ordered K0.25Rb0.75LiTe in I4mm, biaxially strained by -0.5% in the (001) plane by GGA-PBEsol -> volume 31 Å³/atom
Sr-Ag-Bi compound Sr2AgBi in P4/mmm, initial space group P4/mmm, form 2 by HSE12s -> theoretical band gap 0.0 eV
cesium silver oxide (CsAgO2) in Cmcm by r²SCAN (remark: doubtful) -> hole mass (harmonic mean over directions) 3.378 m_e
rock-salt niobium monocarbide, biaxially strained by +0.8% in the (110) plane by WC -> density of states within about 0.2 eV of the Fermi level 0.374 states/eV per atom, mean Fermi velocity 7.907 10⁵ m/s
Ir2GeB2 in I4/mmm by PET-OMAD-S (machine-learned potential) -> formation energy -0.2 eV/atom
SnHg3S4 in Pmm2 by GGA-PBEsol -> volume 27 Å³/atom
Zr4NbCN4 in R3m, biaxially strained by +2.4% in the (0001) plane by GGA-PBEsol -> volume 12 Å³/atom
Y-Pt-Zn-Ga compound Y2Pt4ZnGa3 in P-4m2, [110] axis strained uniaxially by -1.2% by r²SCAN -> mean transverse strain 0.403 %
Ti-Ru-Ni-Al compound TiRu4NiAl2 in R-3m by SevenNet-l3i5 (machine-learned potential) (remark: without LO-TO splitting) -> highest zone-center phonon frequency 304 cm-1
Pt2Cu2Al in R-3m by AM05 -> theoretical band gap 0.0 eV
vanadium gallium silicide (V2GaSi) in P6_3/mmc by PET-OMAD-S (machine-learned potential) -> shear modulus (Hill average) 71.17 GPa, Young's modulus (Hill average) 180.3 GPa, elastic constant C11 188.8 GPa, elastic constant C12 63.53 GPa, elastic constant C13 123.1 GPa, elastic constant C33 188.9 GPa
HfTa3Si2C6 in P3m1 by DFT-LDA (remark: doubtful: it includes the strain energy of another functional's geometry) -> formation energy 0.0 eV/atom
Ti8NiHg3 in P4/mmm, on the lattice of Ti8NiZn3 by GGA-PBEsol -> density of states within about 0.4 eV of the Fermi level 0.936 states/eV per atom
NiSn8 in P-62m by GGA-PBEsol -> volume 25 Å³/atom
Ti-Cu-Al compound TiCu6Al5 in Cmmm by PET-MAD-S 1.6 (machine-learned potential) (remark: doubtful: it relaxed to a cell whose proportions differ from the given one's by over 8%) -> bulk modulus 127 GPa
Co-Pt-Al compound Co4PtAl5 in P4/mmm, +1.6% biaxial (001) strain at constant perpendicular cell length by GGA-PBEsol -> theoretical band gap 0.0 eV
V-Ru compound VRu3 in Pm-3m by r²SCAN+SOC -> volume 13 Å³/atom
Ti4ZrFe5 in P4/mmm, at 6 GPa by GGA-PBEsol -> density of states within about 0.2 eV of the Fermi level 0.408 states/eV per atom, shear modulus (Hill average) 93.83 GPa, Young's modulus (Hill average) 247.1 GPa, elastic constant C11 411.8 GPa, elastic constant C12 121.0 GPa, elastic constant C13 137.3 GPa
IrCoZn6 in Pmm2 by optPBE-vdW -> volume 14 Å³/atom
barium vanadium chloride (BaVCl6) in R-3, magnetic ordering: UUD by DFT-LDA -> net magnetic moment 0.0 μB/atom
strontium hafnium oxide (Sr2HfO4) in I4/mmm, under 15 GPa pressure by HSE06+BSE -> refractive index at 589 nm with excitons 2.087
Ba5As2OSe in P4/mmm by WC (remark: doubtful: it includes the strain energy of another functional's geometry) -> formation energy -1.6 eV/atom
hafnium zirconium lead oxide (Hf2ZrPbO8) in P-42m by WC (remark: doubtful) -> hole mass (harmonic mean over directions) 1.635 m_e
InSb3S3Te3 in Pm by r²SCAN+D3(BJ) (remark: doubtful: the gap is so narrow that the bands may be inverted) -> mean electron effective mass 0.31 m_e
Ta2NbMo3 in R-3m, on the lattice of Hf2NbMo3 by PET-MAD-S 1.6 (machine-learned potential) -> bulk modulus 194 GPa
thallium cobalt chromium oxide (TlCoCrO6) in P312 by SOGGA -> volume 11 Å³/atom
UNiSn2 in P4/nmm by PET-OMat-S (machine-learned potential) (remark: not the ground state) -> lowest optical phonon at the zone centre (negative if imaginary) 44.48 cm⁻¹
Co-Ru-Al compound CoRuAl in P3m1 by PET-OMat-S (machine-learned potential) -> lowest optical phonon at the zone centre (negative if imaginary) 70.45 cm⁻¹
barium cadmium tungsten oxide (Ba2CdWO6) in Fm-3m, at the lattice parameters of Ba2ZnWO6 by GGA-PBEsol -> Poisson's ratio (Hill average) 0.334, longitudinal speed of sound in a polycrystal 6.079 km/s, transverse speed of sound in a polycrystal 3.036 km/s, elastic Debye temperature 428.7 K
indium gallium aluminum nitride (InGa3Al2N6) in R3, biaxially strained by -2% in the (11-20) plane by r²SCAN -> hole mass (harmonic mean over directions) 0.618 m_e, energy relative to the unstrained cell 11.50 meV/atom, mean in-plane stress, positive in tension -7.789 GPa
manganese boride (Mn5B2) in C2/c, [010] axis strained uniaxially by +1% by HSE12s -> theoretical band gap 0.0 eV
yttrium gallium aluminum phosphide (Y3GaAl3P7) in R3m, at the lattice parameters of In3GaAl3P7 by r²SCAN (remark: doubtful) -> hole mass (harmonic mean over directions) 2.247 m_e